Calculated properties

Q: What does HSE06 (partly with r²SCAN force constants) + T-matrix and Boltzmann transport give for O_N in wurtzite InN in P6₃mc, hexagonal (+1 charge state, 1 × 10²⁰ defects per cm³, excluding phonon scattering by free carriers) (remark: the same calculation in r2SCAN missed its lab check on dopants that give free carriers; the defect's scattering is probably a little low)?
A: The mean phonon-defect scattering rate (0.5 THz) is 0.0010 ns⁻¹, the mean phonon-defect scattering rate (1 THz) is 0.024 ns⁻¹, the mean phonon-defect scattering rate (1.5 THz) is 0.16 ns⁻¹, the mean phonon-defect scattering rate (2 THz) is 0.72 ns⁻¹, the mean phonon-defect scattering rate (3 THz) is 10 ns⁻¹ and the mean phonon-defect scattering rate (4 THz) is 8.7 ns⁻¹.

Q: What does HSE06 on r²SCAN geometries give for an O atom (bonded to 1 In, 1 Ga and 2 Zn; to 2 In, 1 Ga and 1 Zn without the defect; 2.98 Å from the defect) at interstitial H (charge -1; as H on metal; nearest metals Zn at 1.6 Å, In at 2.0 Å, Zn at 2.5 Å, Zn at 2.5 Å and Ga at 3.0 Å) in am-InGaZnO₄ (remark: such values missed their lab check; a learned potential made the glass; usually not the lowest form at this charge)?
A: The quadrupole coupling C_Q of ¹⁷O is -2.43 MHz.